Simulation summary

formula; space group; case; functional; remark; result
monolayer GeSe (SnS type); -; at +4% biaxial strain, in a form with the polar displacement turned along the zigzag axis, on the polar form's lattice; r2SCAN; not checked against measurements; ΔE vs. the polar structure 828.66 meV per 4-atom cell
cubic Laves phase Al2La; Fd-3m; -; PBEsol; not checked against measurements; "ballistic-limit conductance per cross-sectional area, current crossing the (001) plane 0.482 ×10¹⁵ S/m²; ballistic-limit conductance per cross-sectional area, current crossing the (110) plane 0.472 ×10¹⁵ S/m²; ballistic-limit conductance per cross-sectional area, current crossing the (111) plane 0.482 ×10¹⁵ S/m²; orientation-averaged ballistic conductance per unit area 0.480 ×10¹⁵ S/m²"
Sc-for-Hf substitution at the (100)-plane 180° ferroelectric domain wall in o-phase (Pca2_1) HfO2; -; tetragonal order retained and polar layers in registry across the DW, defect charge -1, site (0, 0, 0) of the nonpolar reference cell, 1 defect/51 Å² of DW; HSE06 on r2SCAN+rVV10 geometries; "not checked against measurements; uncorrected for its images' field, which can attract the wall"; abs(E_domain 1 − E_domain 2) of the defect 0.003 eV
polar orthorhombic (Pca21) ZrO2 with Ca on 3.12% of the cation sites and Ta on 6.25% of the cation sites; -; zero stress, single Zr29Ta2CaO64 SQS, lowest-energy unconstrained switching path found, 32 f.u. reversed; r2SCAN+rVV10; not checked against measurements; polarization switching barrier 34.6 meV per formula unit
nickel monosilicide; Pnma; MnP-type, b < a < c, (101)[010] shear, all other stress components relaxed; PBEsol; "the same calculation in r2SCAN missed its lab check; not well converged with the k-mesh, so an early peak may not be real; the crystal gives way abruptly"; τ_ideal (true shear stress, first peak) 12.5 GPa
a-InGaO (In:Ga = 1:5); -; "O atom (neighbours Ga at 1.85 Å (which has 4 O), Ga at 1.87 Å (3 O), In at 2.14 Å (6 O); 2.6 Å from the defect) at an O vacancy (charge +1; the missing O was bonded to 3 Ga; nearest metals Ga at 1.5 Å, Ga at 2.4 Å, Ga at 2.7 Å, Ga at 2.8 Å and Ga at 3.1 Å)"; r2SCAN; "a learned potential made the glass; it may ionize in a larger cell; this form is never the stable one in HSE06"; "s-orbital spin population in the atom's PAW sphere 0.013 electrons; p spin population ρ_p inside the atom's PAW sphere 0.045 electrons"
SiFCH3* → CH3* + SiF* on Si-terminated IrSi(011) (b < a < c); -; -; rev-vdW-DF2; not checked against measurements; energy change of the surface reaction, each species adsorbed on its own 0.14 eV
defective α-AlF3(01-12) surface with one AlF3 added as an ad-unit; -; ligand transfer F* + AlH(CH3)2 → H* + AlF(CH3)2, which hands H to the added Al atom (originally bonded to 5 F), 1.92 nm² surface cell; HSE06-D3(BJ)//r2SCAN+rVV10; "r2SCAN+rVV10 missed its lab check on barriers; a lower path may exist; no saddle was found; the barrier may be largely the molecule's release from another site"; forward activation barrier starting from the adsorbed reactant 2.20 eV
gas-phase reaction CH2CHNH2 → CH2CNH + H2; -; -; PBE0-D3(BJ); not checked against measurements; "enthalpy of reaction at 298 K 142.0 kJ mol⁻¹; reaction entropy at 298 K and 1 bar 114 J/(mol K)"
freestanding (100)-oriented film of θ-phase Al2O3 (C2/m, 6 cation layers thick); -; indices based on a 11.8 × 2.9 × 5.6 Å unit cell, 2×1 supercell, coverage of 2 NH3 per 33 Å² on each side; LDA on r2SCAN+rVV10 geometries; not checked against measurements; "surface energy per unit area (mean of both faces, relative to the crystal and free NH3 at 0 K) 0.1 J m⁻²; excess energy over the bulk corundum-type α phase (space group R-3c) and isolated NH3 at 0 K 138.6 meV per cation; energy of the crystal that it was cut from relative to the bulk α (corundum, R-3c) phase 127.8 meV per cation; adsorption energy per NH3 relative to the bare film (negative if favorable) -0.864 eV"
monoclinic hafnia; P2_1/c; N–Si defect pair (N_i–Si_Hf), ground-state configuration in each charge state; HSE06; "the supercell may bias an open shell's anisotropy; a charge isn't stable at this strain; not checked against measurements"; (+2/+1) charge transition level above the VBM at +2% biaxial strain in the (001) plane 2.625 eV
O vacancy near the interface, SiO2 on Si3N4; -; 2-coordinated site (all Si) in amorphous SiO2, 5.2 Å away from interface 2; TASK; "one site in one model; a metastable level in HSE06; not converged with the cell's size; the same calculation in HSE06 missed its lab check"; +2/+1 CTL referenced to the VBM of amorphous Si3N4 0.65 eV
InGaZnO4 in a low-density amorphous state at 5.53 g/cm³; -; "O atom (bonded to 1 In and 2 Ga; 2.55 Å from the defect) at an O vacancy (charge 0; the missing O was bonded to 2 Ga and 2 Zn; nearest metals Ga at 1.2 Å, Zn at 1.8 Å, Zn at 1.9 Å, Ga at 2.6 Å and Ga at 2.9 Å)"; LAK on r2SCAN geometries; "such values missed their lab check; a learned potential made the glass"; ¹⁷O quadrupole coupling C_Q (eQV_zz/h) 4.72 MHz
(11-20) 180° domain wall in wurtzite Al0.833Sc0.083B0.083N; -; armchair inversion domain boundary, single random configuration of 240 sites; HSE06 on r2SCAN+rVV10 geometries; not checked against measurements; "domain wall formation energy per unit area 236 mJ/m²; average domain wall migration barrier per unit area for a one-step advance of a flat wall 227 mJ/m²"
Si nitride Si-N bond cleavage by F⁻ (Si(OH)3-NH2 cluster, water as solvent); -; 1 further explicit water, etchant at 1 mol/L, associative path; LC-ωPBE-D3(BJ)/SMD//B3LYP-D4; "this method missed its lab check; in ωB97M-V/SMD it lies below a neighboring minimum, so is no barrier from that side; with so few waters the separated reactants lie too high, so the etchant seems too reactive"; Gibbs free energy change at 25 °C from the isolated reactants to the third transition state (transfer of hydrogen) 8.4 kJ mol⁻¹
one H2O molecule incorporated in a-In2O3 (intact or as two OH groups); -; at a site beside a void where it rests at charge 0 as two hydroxyls, with O bonded to In at 2.19 Å, In at 2.20 Å, In at 2.62 Å, and O bonded to In at 2.21 Å, In at 2.23 Å; HSE06 (relaxed in HSE06); "a learned potential made the glass; not checked against measurements, and a related check on crystals missed; one site in one model"; energy of two hydroxyls relative to the intact molecule -0.33 eV